First-principles data

Crystal & Case & Functional & Remark & Reaction energy without zero-point or thermal corrections [eV] & ΔG at 200 °C with each gas at 1 bar [eV] & ΔG at 300 °C with each gas at 1 bar [eV] & ΔG at 400 °C with each gas at 1 bar [eV] \\
\hline
the reaction Mo(C6H6)2(g) + 13/2 N2H4(g) → MoN(s) + 12 HCN(g) + 13 H2(g) & - & r2SCAN+rVV10//rev-vdW-DF2 & this method missed its lab check, putting depositions too far uphill & 13.53 & -2.01 & -4.49 & -7.01 \\
Ti(C6H6)2(g) + 2 SiHCl3(g) -> TiSi(s) + 2 C6H6(g) + SiCl4(g) + 2 HCl(g) & - & optB88-vdW//rev-vdW-DF2 & this method missed its lab check, putting depositions too far uphill & 0.19 & -0.97 & -1.21 & -1.44 \\
the reaction Ni(tmeda)Cl2(g) + 3 SiH3N(CH3)2(g) → NiSi2(s) + tmeda(g) + 3 CH3NCH2(g) + SiCl2(g) + 6 H2(g) & tmeda: tetramethylethylenediamine & RPBE//rev-vdW-DF2 & this method missed its lab check, putting depositions too far uphill & 2.85 & -2.41 & -3.32 & -4.25 \\
reaction 2 NiCp2(g) + 3 [Al(CH3)2Cl]2(g) + 31/6 H2(g) → Ni2Al3(s) + 3 Al(CH3)Cl2(g) + 4 CpH(g) + 2/3 C2H4(g) + 23/3 CH4(g) & - & RPBE//rev-vdW-DF2 & this method missed its lab check, putting depositions too far uphill & -6.23 & -8.87 & -9.54 & -10.16 \\
the reaction Co(iPr-amd)2(g) + 9/10 (CH3)3CNH2(g) → Co(s) + 9/10 CH3C(CH2)NH2(g) + 39/10 CH3CH2CH3(g) + 6/5 CHCNH2(g) + 14/5 HCN(g) & iPr-amd: N,N'-diisopropylacetamidinate & r2SCAN+rVV10//rev-vdW-DF2 & this method missed its lab check, putting depositions too far uphill & 6.70 & 0.45 & -0.73 & -1.89 \\
the reaction Ti(CH3)2Cp2(g) + 2 SiH3CH3(g) → TiSi2(s) + 14/3 CH3CCH(g) + 14/3 H2(g) & - & rev-vdW-DF2 & this method missed its lab check, putting depositions too far uphill & 8.54 & 3.48 & 2.56 & 1.65 \\
reaction Cu(hfac)2(g) + [AlCl3]2(g) + 21/2 H2(g) → CuAl(s) + Al(hfac)Cl2(g) + CH3CCH(g) + C2H4(g) + 4 HCl(g) + 2 H2O(g) + 6 HF(g) & hfac: hexafluoroacetylacetonate & r2SCAN+rVV10//rev-vdW-DF2 & this method missed its lab check, putting depositions too far uphill & -0.41 & -2.26 & -2.87 & -3.45 \\
reaction MoCp2Cl2(g) + 5 O2(g) → Mo(s) + Cl2(g) + 10 CO(g) + 5 H2(g) & - & r2SCAN+rVV10//rev-vdW-DF2 & this method missed its lab check, putting depositions too far uphill & -4.37 & -12.89 & -14.38 & -15.87 \\
reaction Ir(hfac)(CO)2(g) + chd(g) → Ir(s) + 7/6 C6H6(g) + 2 CF3CHO(g) + 2 CO(g) & chd: 1,3-cyclohexadiene, hfac: hexafluoroacetylacetonate & rev-vdW-DF2 & this method missed its lab check, putting depositions too far uphill & 1.81 & -0.92 & -1.43 & -1.94 \\
reaction Rh(hfac)(CO)2(g) + 7/8 O2(g) → Rh(s) + 5/4 CF4(g) + 23/4 CO(g) + HF(g) & hfac: hexafluoroacetylacetonate & r2SCAN+rVV10//rev-vdW-DF2 & this method missed its lab check, putting depositions too far uphill & 1.05 & -3.87 & -4.81 & -5.73 \\
reaction WH2Cp2(g) + 1/4 CH3CH(CH3)OH(g) → W(s) + 7/2 CH3CCH(g) + 1/4 CO(g) & - & r2SCAN+rVV10//rev-vdW-DF2 & this method missed its lab check, putting depositions too far uphill & 5.14 & 2.61 & 2.11 & 1.62 \\
reaction MoH2Cp2(g) + 3 SiH3Cl(g) → MoSi2(s) + cyclo[CH(SiCl3)CHCHCHCH](g) + CpH(g) + 5 H2(g) & - & RPBE//rev-vdW-DF2 & this method missed its lab check, putting depositions too far uphill & -1.46 & -3.08 & -3.39 & -3.71 \\
reaction 0.1071 Mo5Si3(s) + SiH3Cl(g) → 0.5357 MoSi2(s) + 1/4 SiCl4(g) + 3/2 H2(g) & - & rev-vdW-DF2 & not checked against measurements & -0.61 & -0.92 & -0.97 & -1.03 \\
reaction NiCl2(g) + 1/2 N2H4(g) → Ni(s) + 1/2 N2(g) + 2 HCl(g) & - & optB88-vdW//rev-vdW-DF2 & this method missed its lab check, putting depositions too far uphill & -1.44 & -2.13 & -2.23 & -2.33 \\
the reaction 5 Ti(N(CH3)2)4(g) + 4 SiCl4(g) → Ti5Si4(s) + 20 CH3NCH2(g) + 2 H2(g) + 16 HCl(g) & - & r2SCAN+rVV10//rev-vdW-DF2 & this method missed its lab check, putting depositions too far uphill & 41.35 & 17.95 & 13.76 & 9.56 \\
the reaction ScCp2Cl(g) + 5/2 SiH3N(CH3)2(g) → ScSi(s) + 25/4 C2H4(g) + SiH3Cl(g) + 5/2 HCN(g) + 1/2 SiH4(g) & - & optB88-vdW//rev-vdW-DF2 & this method missed its lab check, putting depositions too far uphill & 8.18 & 2.71 & 1.66 & 0.63 \\
reaction Pt(CH3)3Cp(g) + 2 HCHO(g) → Pt(s) + 4 C2H2(g) + 2 CO(g) + 5 H2(g) & - & optB88-vdW//rev-vdW-DF2 & this method missed its lab check, putting depositions too far uphill & 9.16 & 2.74 & 1.65 & 0.56 \\
the reaction 7/4 ZrI4(g) + 1/2 Si2Cl6(g) + 7/2 H2(g) → ZrSi(s) + 3/4 ZrCl4(g) + 7 HI(g) & - & r2SCAN+rVV10//rev-vdW-DF2 & this method missed its lab check, putting depositions too far uphill & 5.46 & 3.85 & 3.56 & 3.28 \\
reaction Cu(acac)2(g) → Cu(s) + 15/8 CH3CCH(g) + 2 CH2CO(g) + 3/8 CO2(g) + 5/4 H2O(g) & acac: acetylacetonate & optB88-vdW//rev-vdW-DF2 & this method missed its lab check, putting depositions too far uphill & 5.69 & 1.68 & 0.94 & 0.20 \\
reaction 9 Cu(acac)2(g) + 18 [Al(CH3)2Cl]2(g) → Cu9Al4(s) + 18 Al(acac)Cl2(g) + 14 Al(CH3)3(g) + 30 CH3(g) & acac: acetylacetonate & rev-vdW-DF2 & this method missed its lab check, putting depositions too far uphill & 30.07 & 1.96 & -3.14 & -8.15 \\
the reaction 2 HfSi(s) + Si2H6(g) → 2 HfSi2(s) + 3 H2(g) & - & RPBE//rev-vdW-DF2 & not checked against measurements & -0.16 & -1.17 & -1.35 & -1.54 \\
reaction 13/5 Ti5Si3(s) + SiCl4(g) → 11/5 Ti5Si4(s) + 2 TiCl2(s) & - & RPBE//rev-vdW-DF2 & not checked against measurements & -1.51 & -0.33 & -0.11 & 0.12 \\
the reaction 3 Hf(N(CH3)2)4(g) + 9/2 N2H4(g) → Hf3N4(s) + 12 CH3NCH2(g) + 15/2 H2(g) + 5 NH3(g) & - & r2SCAN+rVV10//rev-vdW-DF2 & this method missed its lab check, putting depositions too far uphill & 3.65 & -9.90 & -12.18 & -14.47 \\
reaction HfCpCl3(g) + SiH3CH3(g) → HfSi(s) + 8/7 CpH(g) + 2/7 CH4(g) + 3 HCl(g) & - & r2SCAN+rVV10//rev-vdW-DF2 & this method missed its lab check, putting depositions too far uphill & 4.72 & 3.24 & 2.95 & 2.67 \\